Simulation summary

## antipolar orthorhombic Hf0.5Zr0.5O2 (space group Pbca) in which lanthanum and silicon substitute for 6.25% and 3.12% of the cations, respectively, and 1.56% of the oxygen sites are left empty to compensate, stress-free, one quasi-random Zr15Hf14La2SiO63 cell
DFT-LDA results
remark: not checked against measurements
shortest edge of the pseudocubic cell: 4.992 Å
middle edge of the pseudocubic cell: 5.060 Å
longest edge of the pseudocubic cell: 5.196 Å

## MnP-type NiSi, boron-on-silicon substitution
RPBE results
remark: not checked against measurements
relaxation volume: -6.8 Å³
slope of the formation energy with tensile biaxial strain in the (001) plane: 126 meV/%
slope of the formation energy with tensile strain under uniaxial stress along [100]: -4 meV/%

## gaseous AcOtBu, name: tert-butyl acetate
PBE0-D3(BJ)//ωB97X-D3(BJ) results
vertical ionization energy: 9.67 eV
adiabatic ionization energy: 9.34 eV

## bare Co(0001), reaction aniline → C6H6N* + H* (by C-H scission), 0.84 nm² cell
r2SCAN+rVV10 results
Bader charge of the reacting Co atom at the transition state: 0.06 e
Bader charge of the reacting C atom at the transition state: -0.27 e
Bader charge of the reacting H atom at the transition state: -0.10 e

## o-HfO2 [Pca21], argon in an interstitial position
r2SCAN with HSE06 band edges results
remark: the carriers may be the host's own; a lower state may be missing; the guest may have taken a host atom's site
zero phonon line (electron capture at charge +2): 4.25 eV
relaxation energy (electron capture at charge +2): 3.48 eV

## fcc Rh(111)/CsCl-type RuAl(110) interface, listed from the bottom up, matched at 10:5 surface cells, strained by up to 2.5%, close-packed rows parallel
LAK + Landauer transport results
remark: the same calculation in r2SCAN missed its lab check on sharp joins of pure metals; an idealized interface
specific resistance: 1.05 fΩ m²
mean electron reflection probability (incident from the lower Rh): 72.8 %
mean electron reflection probability (incident from the upper RuAl): 54.9 %
Landauer conductance per area: 0.6070 ×10¹⁵ S/m²

## h-BN, tungsten in an interstitial position
hybrid DFT (HSE06) results
remark: a lower state may be missing; spin-orbit coupling matters here, and is left out; less sure for a partly filled d or f shell; the host's gap may be too narrow; this method missed its lab check
transition level above valence band (+2/+1): 1.19 eV
transition level below conduction band (+2/+1): 4.33 eV
transition level above valence band (+1/0): 2.79 eV
transition level below conduction band (+1/0): 2.73 eV

## isolated Mo⁰–Te⁰ atom pair, lowest electronic state found, relative to the separate atoms
scalar-relativistic CCSD(T) results
remark: not checked against measurements
interaction energy (0.35 Å apart): 8502.7 eV
interaction energy (0.4 Å apart): 5842.3 eV
interaction energy (0.45 Å apart): 4201.9 eV
interaction energy (0.5 Å apart): 3125.6 eV
interaction energy (0.6 Å apart): 1800.2 eV
interaction energy (0.7 Å apart): 1041.3 eV

## oxidation of the Si–H bond in the silicon cluster model SiH(SiH3)2–H by HO2⁻ in aqueous solution, 1 further explicit water, etchant at 1 mol/L, multistep oxidation
ωB97M-V/SMD//B3LYP-D4 results
remark: this method missed its lab check; probably too high, as this functional overestimates saddles with a long O-O bond; with so few waters the separated reactants lie too high, so the etchant seems too reactive
Gibbs energy barrier at 25 °C (largest rise from the reactants or any minimum reached first): 72.4 kJ/mol
log10 of the Eyring rate per bond in s⁻¹ (25 °C, 1 mol/L of etchant): 0.1
log10 of the second-order Eyring rate constant per bond in L mol⁻¹ s⁻¹ (25 °C, dilute limit): 0.1

## the gas-phase reaction RhCl3 + SiH4 → RhHCl2 + SiH3Cl
CCSD(T)//PBE0-D3(BJ) results
remark: not checked against measurements; a ground state's spin is unsure; the reactants first form a complex; the products need a change of spin; a lower saddle may have been missed; oxidative addition wasn't searched
activation enthalpy at 298 K (one step, from separated reactants): -67.9 kJ/mol

## MeSH adsorbed on amorphous SiO2 with 4.1 Si-CH3 per nm², coverage 0.69 per nm², intact
r2SCAN+rVV10 results
remark: one small patch, and a learned potential made the glass
net Bader charge on the adsorbate: 0.02 e
vacuum level shift on adsorption: 0.20 eV

## C2H2 adsorbed on Si-terminated TaSi2(10-12)
RPBE//rev-vdW-DF2 results
remark: the same calculation in rev-vdW-DF2 missed its lab check on binding energies
harmonic free energy of adsorption at 10 Pa (200 °C): -0.68 eV
harmonic free energy of adsorption at 10 Pa (300 °C): -0.42 eV
harmonic free energy of adsorption at 10 Pa (400 °C): -0.16 eV

## an O vacancy near the interface of Hf0.5Zr0.5O2/SiO2 on Si(001), 0.1 Å into the amorphous SiO2 from interface 3, the second interface of SiO2 with Hf0.5Zr0.5O2, at a site bonded to 2 Hf + 1 Zr
hybrid DFT (HSE06) results
remark: one site in one model; shallow levels aren't counted
stable charge with the Fermi level at the VBM of Si: 1 e
stable charge with the Fermi level at the CBM of Si: 0.00 e

## a-Si3N4 surface bearing 4.3 NH2 groups and 4.3 NH groups per nm², reaction N-H* + Mo(NtBu)2(NMe2)2 → N-Mo(NtBu)2(NMe2)* + HNMe2 (Mo(NtBu)2(NMe2)2 = bis(tert-butylimido)bis(dimethylamido)molybdenum) at a full inhibitor layer of acetic acid (bound by AcOH + NH2* → C2H3O2* + NH3; 4.3 per nm²), less one molecule per cell,, 1.16 nm² cell
r2SCAN+rVV10 results
remark: not checked against measurements; its edge-sharing tetrahedra may be unusually reactive; one patch of a glass that a learned potential made; the separated products may be too high; the slab has a lower form
reaction energy (from the separated reactants to the separated products): -0.39 eV

## diamond cubic Si [Fd-3m], carbon on a lattice site complexed with sulfur on a lattice site, charge +1, spin 1/2, about C3v symmetry, nucleus: Si with 4 Si at 2.35 to 2.36 Å, 5.53 Å from the atom with the most spin, mean of 3 alike
r2SCAN on HSE06 geometries results
remark: sensitive to the k-mesh; rough, as it's sensitive to the k-mesh; the isotropic part lacks core polarization
isotropic ²⁹Si hyperfine coupling a: -8.71 MHz
axial ²⁹Si hyperfine coupling b (A∥ = a + 2b): -1.87 MHz

## gas-phase dissociative ionization e⁻ + Ru(EtCp) → Ru⁺ + EtCp + 2 e⁻
PBE0-D3(BJ)//ωB97X-D3(BJ) results
remark: not checked against measurements; an atom's spin-orbit lowering may be too small
thermochemical threshold energy at 0 K: 10.35 eV

## an isolated pair of neutral Ti and I atoms, lowest electronic state found
scalar-relativistic r2SCAN results
highest occupied orbital energy (0.6 Å apart): -3.77 eV
highest occupied orbital energy (0.7 Å apart): -2.44 eV
highest occupied orbital energy (0.8 Å apart): -3.17 eV
highest occupied orbital energy (0.9 Å apart): -3.71 eV
highest occupied orbital energy (1 Å apart): -4.14 eV
highest occupied orbital energy (1.1 Å apart): -4.72 eV

## N at the Σ7 (21-30)[0001] STGB in hcp Ru, interstitial, 1.64 solute atoms per nm²
DFT (r2SCAN) results
shortest N-Ru distance: 1.94 Å
Bader charge of the N solute: -1.04 e
expansion normal to the boundary, relative to the clean one: 0.06 Å

## hexagonal GaN, molybdenum in an interstitial position, in its lowest form at each charge
DD-r2SCAN results
remark: not checked against measurements
relaxation volume (charge +2, Fermi level at the valence band top): 17.7 Å³
relaxation volume (charge +2, Fermi level at the conduction band bottom): 29.7 Å³
slope of the formation energy with tensile biaxial strain in the (001) plane (charge +2, Fermi level at the valence band top): -448 meV/%
slope of the formation energy with tensile strain under uniaxial stress along [100] (charge +2, Fermi level at the valence band top, minimum over orientations): -195 meV/%
slope of the formation energy with tensile strain under uniaxial stress along [100] (charge +2, Fermi level at the valence band top, maximum over orientations): -128 meV/%

## an isolated pair of neutral C and Sb atoms, lowest electronic state found, relative to the separate atoms
scalar-relativistic Hartree-Fock results
remark: not checked against measurements
interaction energy (0.2 Å apart): 5885.5 eV
interaction energy (0.25 Å apart): 3671.5 eV
interaction energy (0.3 Å apart): 2412.5 eV
interaction energy (0.35 Å apart): 1669.0 eV
interaction energy (0.4 Å apart): 1204.7 eV
interaction energy (0.45 Å apart): 891.5 eV

## gas-phase dissociation GaMe2(tBu) → GaMe(tBu) + CH3
r2SCAN-D4//ωB97X-D3(BJ) results
remark: not checked against measurements
bond dissociation energy at 0 K: 2.92 eV

## the aqueous cleavage of the Ga-N bond of GaCl2(H2O)-NH2 (a cluster model of GaN) by OH⁻, 3 further explicit waters, etchant at 1 mol/L, hydrolysis
r2SCAN-D4/SMD//B3LYP-D4 results
remark: this method missed its lab check; the metal has fewer neighbors than in many solids, so may react far more easily than its film; the metal may hold too few waters; ωB97M-V's barriers on metals are below measured ones
Gibbs energy barrier at 25 °C (largest rise from the reactants or any minimum reached first): 26.7 kJ/mol
log10 of the Eyring rate per bond in s⁻¹ (25 °C, 1 mol/L of etchant): 8.1

## reaction Mo(cyclo[C(CHCH3)CHCHCHCH])(EtCp)* → Mo(EtCp)* + cyclo[C(CHCH3)CHCHCHCH]* on Mo(110)
optB88-vdW//rev-vdW-DF2 results
remark: the same calculation in rev-vdW-DF2 missed its lab check
activation barrier from the adsorbed reactant: 0.51 eV

## the gas-phase reaction Al(N(CH3)2)2F → Al(N(CH3)2)(CH3N)F + CH3
r2SCAN+rVV10//PBE0-D3(BJ) results
remark: not checked against measurements
reaction enthalpy at 298 K: 330.7 kJ/mol